Within LAK on r2SCAN geometries, an O atom (bonded to 3 In; 3.49 Å from the defect) at interstitial H (charge -1; as H on metal; nearest metals Ga at 1.6 Å, Ga at 2.5 Å, In at 2.7 Å, Ga at 3.2 Å and Ga at 3.8 Å) in low-density a-InGaZnO₄ model with ρ = 5.24 g·cm⁻³ (remark: such values missed their lab check; a learned potential made the glass; usually not the lowest form at this charge) is found to have a C_Q(¹⁷O) of 5.21 MHz.